adsorbate-free Ge(100) with buckled Ge-Ge dimers in a p(2×2) arrangement, Al atom (in C4H10Al; bonded to 2 C, and to Ge of the surface) of reacted AlEt3 (split into C4H10Al (on Ge) and C2H5 (on Ge)), coverage 0.78 per nm² by r²SCAN+rVV10 (remark: other products may be lower) → internuclear distance of the aluminum-carbon bond 1.96 Å, r(Al_ads–Ge_surf) 2.44 Å, height relative to the topmost heavy atom of the surface before adsorption 1.4 Å
SiO2(101) (α-cristobalite, 4.9 OCH3 nm⁻²), Al atom (in C2H6Al; bonded to 2 C, and to 2 O of the surface) of reacted AlMe3 (split into C2H6Al (on O) and C2H6 (with CH3 from the slab, with no bond to the surface)), coverage 0.61 per nm² by r²SCAN+rVV10 (remark: other products may be lower) → internuclear distance of the aluminum-carbon bond 1.96 Å, distance from Al to the nearest surface O atom 1.75 Å, largest Al(adsorbate)–O(surface) bond distance 2.04 Å, height relative to the topmost heavy atom of the surface before adsorption 0.0 Å